Calculated properties

Formula, Space group, Functional, Result
Sr2ZnIn8, P4/mmm, r²SCAN, spectral extent of optical hyperbolicity 0.00 eV; mean imaginary dielectric constant ε₂ due to interband transitions at wavelengths of 800 to 2500 nm 68
CrNiIr, P21/m, r²SCAN, D(EF) with spin-orbit interaction 0.69 per eV per atom; cohesive energy per atom with spin-orbit coupling (SOC) 4.91 eV per atom
triclinic Ag5CsCl8, "P-1, No. 2", r²SCAN+rVV10 shifted to the HSE06 gap, refractive index in the long-wavelength limit 4.44; clamped-ion dielectric permittivity ε(∞) 19.8; RI at 589 nm 1.31; double refraction at long wavelengths 3.227; birefringence Δn at 589 nm 1.109; direct-transition absorption onset at α = 1 × 10⁴ cm⁻¹ 0.50 eV
monoclinic Be2La2O5, "C2/c, No. 15", r²SCAN, ⟨V_Bader⟩(La) 17.4 Å^3; ⟨V_Bader⟩(Be) 1.4 Å^3; ⟨V_Bader⟩(O) 13.1 Å^3
tetragonal ordered VW0.5Mo0.5, "P4/mmm, No. 123", r²SCAN, bare intraband plasma frequency ħω_p 7.57 eV; lowest plasmon excitation energy 11.44 eV; −ε1/ε2 at 633 nm 0.01; solar absorptance at zero transmittance 34 %; daylight transmittance of a 10 nm film 16 %; spectral extent of optical hyperbolicity 0.00 eV
Li(NH3)2Cl, C2/c, r²SCAN+rVV10 shifted to the HSE06 gap, direct-transition absorption onset at α = 1 × 10⁴ cm⁻¹ 5.49 eV; calculated excess of the optical onset over the energy gap 0.16 eV; direct-transition absorption onset at α = 10 × 10⁴ cm⁻¹ 6.47 eV; α at 589 nm (direct transitions only) 0.00 per μm; ideal PCE at 0.5 μm absorber thickness (direct transitions only) 0.0 %
triclinic C22H42N4NiO6, "P-1, No. 2", r²SCAN+rVV10, energy above the hull (EAH) 79 meV per atom; crystal binding energy relative to isolated atoms 4.45 eV per atom; volumetric mass density 1.50 g/cm³
triclinic C15H14N2OS2, "P-1, No. 2", r²SCAN+rVV10, conduction-band effective mass 9.10 m0